clean Co(0001), Cl atom (bonded to 3 Co of the surface; one of 2 alike) of the adsorbed product of the step TiCl3* → TiCl2* + Cl* (earlier: TiCl4 dissociates at its bond to Cl), surface coverage 1.19 nm⁻² / RPBE ΔSCF on r²SCAN+rVV10 geometries (remark: its lab check passed, but had no case like this; the product may have lower forms) / Cl 2p3/2 binding energy (referenced to the Fermi level, calibrated to one measured line) 198.65 eV
clean Mo(110), one impact of a neutral 5 eV F atom, normal incidence, impact line 0.87 Å from a top Mo atom and 0.84 Å from another Mo atom 2.1 Å below the top, slab at 0 K, at peak force on the projectile / r²SCAN+rVV10 on r²SCAN geometries (remark: not checked against measurements; one trajectory, not a mean) / E_pot relative to the resting slab plus the isolated projectile 1.60 eV
luzonite Ga3AlAs4, B_As center, ordered alloy, elemental reference states for all atomic chemical potentials / HSE06 (remark: not checked against measurements) / defect formation energy with EF halfway between the VBM and CBM 2.63 eV / equilibrium charge state for a mid-gap Fermi level -2 e / defect formation energy ΔHD,q (q = -1, EF = EV) 3.82 eV / defect formation energy ΔHD,q (q = -2, EF = EV) 4.30 eV
surface-bound Al(N(CH3)2)Cl2 on RuAl (110), Al/Ru-terminated / RPBE//rev-vdW-DF2 (remark: the same calculation in rev-vdW-DF2 missed its lab check on binding energies) / Gibbs adsorption energy within the harmonic approximation at 200 °C and 10 Pa 0.26 eV / Gibbs adsorption energy within the harmonic approximation at 300 °C and 10 Pa 0.55 eV / Gibbs adsorption energy within the harmonic approximation at 400 °C and 10 Pa 0.84 eV